Relaxed structures from a DFT study of SiF2N(CH3)2 adsorbed on Si/Ti-terminated C54-TiSi2(131) (axes a < b < c)

They can include metastable forms and reference structures, such as a clean host or a free molecule. Learned potentials proposed many of the starting structures, and made any amorphous part.

A slab (C2F2H6NSi49Ti24), relaxed in rev-vdW-DF2 with the first 36 atoms held:
84
Lattice="11.2998 0 0 -0.3276 9.7828 0 0 0 25" pbc="T T F"
Ti 2.534 0.134 6.02
Si -0.004 1.211 6
Si 8.731 2.317 6.04
Ti 6.192 3.394 6.02
Si 3.653 4.472 6
Si 1.088 5.578 6.04
Ti 9.849 6.655 6.02
Si 7.311 7.733 6
Si 4.746 8.839 6.04
Si 6.667 0.95 6.575
Si 4.103 2.057 6.615
Ti 1.564 3.134 6.596
Si 10.325 4.211 6.575
Si 7.76 5.317 6.615
Ti 5.221 6.395 6.596
Si 2.682 7.472 6.575
Si 0.117 8.578 6.615
Ti 8.879 9.656 6.596
Si 4.083 0.167 8.302
Si 1.518 1.274 8.342
Ti 10.279 2.351 8.322
Si 7.74 3.428 8.302
Si 5.175 4.535 8.342
Ti 2.636 5.612 8.322
Si 0.098 6.689 8.302
Si 8.832 7.796 8.342
Ti 6.294 8.873 8.322
Si 8.189 1.013 8.918
Ti 5.651 2.09 8.898
Si 3.112 3.168 8.878
Si 0.547 4.274 8.918
Ti 9.308 5.351 8.898
Si 6.769 6.428 8.878
Si 4.204 7.535 8.918
Ti 1.666 8.612 8.898
Si 10.427 9.69 8.878
Si 5.63 0.226 10.627
Si 0.494 2.393 10.603
Si 4.167 5.653 10.613
Si 7.845 8.896 10.609
Ti 3.042 1.334 10.692
Si 9.242 3.529 10.693
Ti 6.702 4.594 10.67
Si 1.606 6.791 10.704
Ti 10.362 7.856 10.693
Ti 9.721 1.042 11.207
Si 7.219 2.152 11.19
Ti 2.086 4.296 11.225
Si 10.881 5.41 11.176
Ti 5.757 7.549 11.195
Si 3.243 8.678 11.198
Si 0.947 0.013 11.299
Si 4.62 3.256 11.302
Si 8.27 6.511 11.282
Si 4.731 1.227 12.794
Ti 7.151 0.248 12.85
Si 1.862 2.44 12.938
Ti 10.764 3.55 12.891
Si 8.301 4.526 12.944
Ti 3.152 6.827 12.893
Si 5.65 5.731 12.991
Si 0.707 7.855 12.96
Si 9.301 8.989 12.983
Si 3.606 4.392 13.408
Ti 9.866 6.522 13.445
Si 11.184 1.069 13.532
Si 8.728 2.093 13.514
Si 1.063 5.413 13.5
Si 7.29 7.555 13.502
Si 4.836 8.563 13.52
Ti 2.615 0.082 13.561
Ti 6.149 3.206 13.589
Si 3.64 2.404 14.869
F 3.232 0.752 15.456
H 5.863 0.577 15.648
N 5.327 2.64 15.584
H 4.936 4.697 16.023
F 2.722 3.05 16.063
C 5.938 1.477 16.273
H 7.005 1.676 16.463
C 5.452 3.833 16.464
H 6.519 4.083 16.596
H 5.428 1.286 17.233
H 5.011 3.634 17.454

A slab (C2F2H6NSi49Ti24), relaxed in rev-vdW-DF2 with the first 36 atoms held:
84
Lattice="11.2998 0 0 -0.3276 9.7828 0 0 0 25" pbc="T T F"
Ti 2.534 0.134 6.02
Si -0.004 1.211 6
Si 8.731 2.317 6.04
Ti 6.192 3.394 6.02
Si 3.653 4.472 6
Si 1.088 5.578 6.04
Ti 9.849 6.655 6.02
Si 7.311 7.733 6
Si 4.746 8.839 6.04
Si 6.667 0.95 6.575
Si 4.103 2.057 6.615
Ti 1.564 3.134 6.596
Si 10.325 4.211 6.575
Si 7.76 5.317 6.615
Ti 5.221 6.395 6.596
Si 2.682 7.472 6.575
Si 0.117 8.578 6.615
Ti 8.879 9.656 6.596
Si 4.083 0.167 8.302
Si 1.518 1.274 8.342
Ti 10.279 2.351 8.322
Si 7.74 3.428 8.302
Si 5.175 4.535 8.342
Ti 2.636 5.612 8.322
Si 0.098 6.689 8.302
Si 8.832 7.796 8.342
Ti 6.294 8.873 8.322
Si 8.189 1.013 8.918
Ti 5.651 2.09 8.898
Si 3.112 3.168 8.878
Si 0.547 4.274 8.918
Ti 9.308 5.351 8.898
Si 6.769 6.428 8.878
Si 4.204 7.535 8.918
Ti 1.666 8.612 8.898
Si 10.427 9.69 8.878
Si 0.508 2.392 10.616
Si 4.187 5.633 10.605
Si 1.644 6.747 10.628
Si 7.807 8.913 10.609
Si 5.587 0.27 10.692
Ti 3.046 1.335 10.672
Si 9.252 3.529 10.709
Ti 6.707 4.595 10.693
Ti 10.355 7.865 10.706
Ti 9.728 1.029 11.221
Si 7.226 2.149 11.175
Ti 2.101 4.285 11.188
Si 10.885 5.421 11.198
Ti 5.732 7.561 11.201
Si 3.239 8.676 11.191
Si 4.615 3.251 11.282
Si 8.265 6.532 11.301
Si 0.643 9.776 11.286
Ti 3.169 6.77 12.843
Si 0.751 7.755 12.804
Ti 7.103 0.293 12.889
Si 4.644 1.26 12.936
Ti 10.794 3.566 12.896
Si 2.003 2.475 12.996
Si 8.352 4.594 12.974
Si 5.639 5.721 12.978
Si 9.175 8.981 12.99
Si 11.257 1.132 13.373
Ti 6.211 3.258 13.445
Si 8.715 2.145 13.507
Si 3.629 4.303 13.507
Si 1.174 5.315 13.482
Si 7.18 7.594 13.493
Si 4.737 8.613 13.523
Ti 9.949 6.603 13.594
Ti 2.164 9.739 13.573
Si 10.955 8.943 14.887
F 1.319 9.19 15.466
N 10.559 7.292 15.622
H 1.296 6.686 15.831
H 8.523 7.841 15.996
F 10.615 0.056 16.091
C 0.352 6.644 16.386
C 9.332 7.265 16.463
H 0.105 5.586 16.571
H 8.998 6.221 16.592
H 0.49 7.159 17.353
H 9.536 7.699 17.455

A slab (C2F2H6NSi49Ti24), relaxed in rev-vdW-DF2 with the first 36 atoms held:
84
Lattice="11.2998 0 0 -0.3276 9.7828 0 0 0 25" pbc="T T F"
Ti 2.534 0.134 6.02
Si -0.004 1.211 6
Si 8.731 2.317 6.04
Ti 6.192 3.394 6.02
Si 3.653 4.472 6
Si 1.088 5.578 6.04
Ti 9.849 6.655 6.02
Si 7.311 7.733 6
Si 4.746 8.839 6.04
Si 6.667 0.95 6.575
Si 4.103 2.057 6.615
Ti 1.564 3.134 6.596
Si 10.325 4.211 6.575
Si 7.76 5.317 6.615
Ti 5.221 6.395 6.596
Si 2.682 7.472 6.575
Si 0.117 8.578 6.615
Ti 8.879 9.656 6.596
Si 4.083 0.167 8.302
Si 1.518 1.274 8.342
Ti 10.279 2.351 8.322
Si 7.74 3.428 8.302
Si 5.175 4.535 8.342
Ti 2.636 5.612 8.322
Si 0.098 6.689 8.302
Si 8.832 7.796 8.342
Ti 6.294 8.873 8.322
Si 8.189 1.013 8.918
Ti 5.651 2.09 8.898
Si 3.112 3.168 8.878
Si 0.547 4.274 8.918
Ti 9.308 5.351 8.898
Si 6.769 6.428 8.878
Si 4.204 7.535 8.918
Ti 1.666 8.612 8.898
Si 10.427 9.69 8.878
Si 0.51 2.392 10.613
Si 4.187 5.635 10.608
Si 1.644 6.747 10.627
Si 7.809 8.914 10.602
Si 5.585 0.268 10.693
Ti 3.045 1.333 10.669
Si 9.248 3.53 10.705
Ti 6.705 4.596 10.694
Ti 10.358 7.855 10.691
Ti 9.728 1.035 11.226
Si 7.223 2.149 11.175
Ti 2.099 4.288 11.195
Si 10.886 5.418 11.198
Ti 5.736 7.564 11.207
Si 3.235 8.673 11.189
Si 4.613 3.25 11.281
Si 8.262 6.535 11.3
Si 0.635 9.778 11.303
Ti 3.166 6.77 12.849
Si 0.747 7.749 12.792
Ti 7.108 0.289 12.89
Si 4.645 1.266 12.944
Ti 10.796 3.567 12.892
Si 9.178 8.959 12.937
Si 1.994 2.469 12.991
Si 8.351 4.596 12.963
Si 5.643 5.728 12.983
Si 11.249 1.132 13.409
Ti 6.208 3.262 13.445
Si 8.704 2.155 13.498
Si 3.631 4.295 13.504
Si 1.181 5.302 13.521
Si 7.199 7.591 13.533
Si 4.742 8.617 13.513
Ti 9.932 6.604 13.563
Ti 2.166 9.726 13.587
Si 10.954 8.929 14.871
F 10.549 7.274 15.455
H 1.875 7.099 15.649
N 1.34 9.163 15.585
H 1.276 1.436 16.03
F 10.03 9.57 16.062
C 1.957 8.001 16.27
H 3.025 8.199 16.449
C 1.799 0.574 16.464
H 2.866 0.828 16.585
H 1.455 7.813 17.235
H 1.369 0.37 17.459
